## α-cristobalite SiO2(101) with 4.9 single silanols per nm², N atom (in C16H41N4Nb; bonded to C and Nb) of reacted Nb(NtBu)(NEt2)3 (turned into C16H41N4Nb (with H2 from the slab, on O)), coverage 0.61 per nm²
PBEsol ΔSCF on r2SCAN+rVV10 geometries results
remark: its lab check passed, but had no case like this; other products may be lower
N 1s XPS binding energy referred to the vacuum level of the surface before adsorption and calibrated to a single measured peak: 403.22 eV

## AlN, O_N-V_Al associate, lowest-energy configuration for each charge state
DD-r2SCAN results
remark: the spin is unsure; not checked against measurements
relaxation volume of the defect with charge 0: 2.4 Å³
biaxial strain coefficient of the formation energy, (001) plane, tensile strain positive, charge state q = 0: -64 meV/%
strain derivative of the defect formation energy for uniaxial stress along [100] (tensile strain positive), charge state 0, minimum over defect orientations: -36 meV/%
strain sensitivity of the defect formation energy under [100] uniaxial tensile stress, signed maximum over orientations (q = 0): 4 meV/%

## SiF3N(CH3)2(ads) → N(CH3)2(ads) + SiF3(ads) on mixed-terminated (Co/Si) CoSi(100)
rev-vdW-DF2 results
remark: this method missed its lab check; the saddle is mainly another motion than the bond's breaking
forward activation barrier from the adsorbed reactant: 0.53 eV
ETS − E(gas-phase reactant): -0.37 eV

## Ti (space group No. 194), one boron atom captured by a single vacancy, relative to the vacancy-free host, B adjacent to 12 Ti, B2H6 as B source and H2 as by-product
PBEsol on rescaled r2SCAN geometries results
remark: not checked against measurements
solution energy without ZPE correction: 0.72 eV
solution energy including r2SCAN zero-point energy: 0.33 eV